{"compound": "Sc3BiSeS5", "space_group": "P21/m, no. 11", "method": "PBEsol", "enthalpy of formation [eV/atom]": -1.51}
{"compound": "LiZrPtGa", "space_group": "F-43m, no. 216", "method": "PBEsol", "enthalpy of formation [eV/atom]": -0.87}
{"compound": "RuRhCoNi2", "space_group": "Cm, no. 8", "method": "PET-OMat-S (machine-learned potential)", "enthalpy of formation [eV/atom]": 0.08}
{"compound": "CsAcTe2", "space_group": "R-3m, no. 166", "method": "MS-PBEl", "remark": "doubtful: it includes the strain energy of another functional's geometry", "enthalpy of formation [eV/atom]": -1.56}
{"compound": "Mn5Co6Si", "space_group": "Immm, no. 71", "method": "MACE-MPA-0 (machine-learned potential)", "enthalpy of formation [eV/atom]": -0.18}
{"compound": "Cs2As2P", "space_group": "Fmmm", "method": "vdW-DF3-opt1", "enthalpy of formation [eV/atom]": -0.49}
{"compound": "RuB", "space_group": "Immm, no. 71", "method": "MACE-MPA-0 (machine-learned potential)", "enthalpy of formation [eV/atom]": -0.30}
{"compound": "Pt3Cu4", "space_group": "R3, no. 146", "method": "r²SCAN+SOC", "remark": "doubtful: it includes the strain energy of another functional's geometry", "enthalpy of formation [eV/atom]": -0.11}
{"compound": "NaAg2TlSe2", "space_group": "P-3m1, no. 164", "method": "MS1", "remark": "doubtful: it includes the strain energy of another functional's geometry", "enthalpy of formation [eV/atom]": -0.41}
{"compound": "SrNiO3", "space_group": "P63mc, no. 186", "method": "SOGGA", "remark": "doubtful: it includes the strain energy of another functional's geometry", "enthalpy of formation [eV/atom]": -1.73}
{"compound": "ScGaAlP3", "space_group": "C222, no. 21", "method": "PBEsol", "enthalpy of formation [eV/atom]": -0.56}
{"compound": "NbSn3S8", "space_group": "C2/m, no. 12", "method": "optB88-vdW", "enthalpy of formation [eV/atom]": -0.63}
{"compound": "Ti4Ir4SiGe3", "space_group": "Pm, no. 6", "method": "r2SCAN", "enthalpy of formation [eV/atom]": -0.85}
{"compound": "ZnGeSbP", "space_group": "I212121, no. 24", "method": "PET-OMat-S (machine-learned potential)", "enthalpy of formation [eV/atom]": -0.05}
{"compound": "NiAu5Cu6", "space_group": "Cmmm, no. 65", "method": "r²SCAN+rVV10", "remark": "doubtful: it includes the strain energy of another functional's geometry", "enthalpy of formation [eV/atom]": -0.03}
{"compound": "MgSc4Al5", "space_group": "P4/mmm, no. 123", "method": "LDA", "remark": "doubtful: it includes the strain energy of another functional's geometry", "enthalpy of formation [eV/atom]": -0.37}
{"compound": "Al2Se2S", "space_group": "P1, no. 1", "method": "RPA@r²SCAN", "enthalpy of formation [eV/atom]": -1.19}
{"compound": "TiV5Pt2", "space_group": "P-4m2, no. 115", "method": "MACE-MPA-0 (machine-learned potential)", "enthalpy of formation [eV/atom]": -0.47}
{"compound": "ScNbGe", "space_group": "P4/nmm, no. 129", "method": "r2SCAN", "enthalpy of formation [eV/atom]": -0.72}
{"compound": "Cs2Na4CuAgO4", "space_group": "Cmmm", "method": "rSCAN", "remark": "doubtful: it includes the strain energy of another functional's geometry", "enthalpy of formation [eV/atom]": -1.15}
{"compound": "Y2GaTe", "space_group": "Cmcm, no. 63", "method": "MS-PBEl", "remark": "doubtful: it includes the strain energy of another functional's geometry", "enthalpy of formation [eV/atom]": -1.10}
{"compound": "Zr3NbBi", "space_group": "C2/m, no. 12", "method": "PBEsol", "enthalpy of formation [eV/atom]": -0.16}
{"compound": "TaV2Ru", "space_group": "F-43m, no. 216", "method": "PET-OMat-S (machine-learned potential)", "enthalpy of formation [eV/atom]": -0.24}
{"compound": "YbIn3", "space_group": "Pm-3m, no. 221", "method": "r2SCAN", "enthalpy of formation [eV/atom]": -0.48}
{"compound": "InGa2TeSe2", "space_group": "Cm, no. 8", "system": "2D sheet, 1-layer-thick film", "method": "r²SCAN+D3(BJ)-ATM", "enthalpy of formation [eV/atom]": -0.52}
{"compound": "Sb4Te3SeBr4", "space_group": "P3m1, no. 156", "method": "LDA", "enthalpy of formation [eV/atom]": -0.53}
{"compound": "InGaO2", "space_group": "R-3m", "method": "LDA", "remark": "doubtful: it includes the strain energy of another functional's geometry", "enthalpy of formation [eV/atom]": -1.74}
{"compound": "CaLaY2C8", "space_group": "Imma", "method": "PET-OMAD-S (machine-learned potential)", "enthalpy of formation [eV/atom]": -0.05}
{"compound": "HfZr3Ir4Sb4", "space_group": "P-42m", "method": "PBEsol", "enthalpy of formation [eV/atom]": -0.67}
{"compound": "K3InF4", "space_group": "R3m, no. 160", "method": "r2SCAN", "enthalpy of formation [eV/atom]": -2.66}
{"compound": "Ta4IrRhNi16", "space_group": "P-1, no. 2", "method": "HSE06", "enthalpy of formation [eV/atom]": -0.17}
{"compound": "Y2LuScS6", "space_group": "C2/m, no. 12", "method": "LDA", "enthalpy of formation [eV/atom]": -2.23}